Calculated properties

rhombohedral PbCd5SSe5 (R3) by PBEsol => C13 42.06 GPa, C33 57.60 GPa, C44 9.79 GPa, Hill-averaged Poisson ratio 0.408, polycrystalline longitudinal elastic wave velocity v_l 3.242 km/s, transverse wave speed c_T in a polycrystalline solid 1.277 km/s
orthorhombic ruthenium silver oxide RuAgO3 (Pmmm) by PBEsol => V/N 12 Å³/atom
cubic calcium silver antimonide CaAgSb (F-43m) by vdW-DF-cx => calculated E_g^dir 0.254 eV
tetragonal lanthanum lutetium lithium oxide La3LuLi4O4 (I4mm) by PBEsol (remark: without LO-TO splitting) => highest-frequency Γ mode without LO–TO splitting 527 1/cm
tetragonal rhodium cobalt phosphide RhCoP (P4/nmm) by SOGGA => V/N 11 Å³/atom
cubic Zn4OTe3 (P-43m), -1.5% (001) biaxial strain by r2SCAN+SOC => strain energy per atom 2.388 meV per atom, half-trace of the in-plane stress tensor (compression negative) -1.113 GPa
monoclinic AuNaRb3ICl2 (Pm) by r2SCAN (remark: doubtful) => hole effective mass (harmonic mean over directions) 2.207 m0
trigonal lithium yttrium sulfide LiYS2 (P-3m1) by SOGGA => bulk elastic modulus 49 GPa
rhombohedral hafnium tantalum carbide Hf2TaC2 (R-3m) by r2SCAN-L => formation energy per atom -0.8 eV per atom
hexagonal Ti2TaCu6 intermetallic (P6/mmm) by PET-MAD-S 1.6 (machine-learned potential) => G_H 46.77 GPa, polycrystalline Young's modulus (Hill) 126.0 GPa, C11 243.5 GPa, C12 97.68 GPa, C13 83.42 GPa, C33 224.8 GPa
4H-Ag (P63/mmc), -2% biaxial strain in the (0001) plane by HSE06 => wavenumber of the lowest-lying optical phonon at the Brillouin zone centre (negative if imaginary) 41.70 1/cm
BaZrAs2O8 (C2/m) by PBEsol => formation energy per atom -2.3 eV per atom
rhombohedral Au4SiP (R-3m) by PET-OMat-S (machine-learned potential) => wavenumber of the lowest-lying optical phonon at the Brillouin zone centre (negative if imaginary) 33.38 1/cm
tetragonal lanthanum palladium gallium silicide LaPdGa2Si (I4mm) by r2SCAN => wavenumber of the lowest-lying optical phonon at the Brillouin zone centre (negative if imaginary) 97.58 1/cm
trigonal HfSi4C5 (P3m1) by r2SCAN => hole effective mass (harmonic mean over directions) 0.676 m0
orthorhombic ZnMg3S2Te2 (Pmm2) by r2SCAN (remark: without LO-TO splitting) => highest-frequency Γ mode without LO–TO splitting 342 1/cm